When Mn6ZnGaSn4 (P6/mmm) is calculated with rMS-RPBEl (remark: doubtful: it includes the strain energy of another functional's geometry), the formation energy is 0.03 eV per atom.